Simulation summary

At the PBEsol on HSE06 geometries level, Li_Al–Be_Al in wurtzite AlN (charge -1, spin 1, about C1 symmetry, nucleus: Al with 4 N at 1.85 to 1.92 Å, 3.09 Å from the atom with the most spin) (remark: the isotropic part lacks core polarization) shows an a_iso(²⁷Al) of -9.17 MHz and a ²⁷Al anisotropic hyperfine constant b (A∥ = a + 2b) of 0.38 MHz.